First-principles data

formula	space group	theory	remark	formation energy referenced to the Pmn21 phases of AgAlTe2 and AgGaTe2 [meV/atom]
Ag2AlGaTe4	#7	hybrid DFT (HSE06)	doubtful: it includes the strain energy of another functional's geometry	0.039